Calculations on C3H6N10O3 [P1] with PBEsol+D3(BJ) (remark: doubtful) yield a me* of 6.30 mₑ.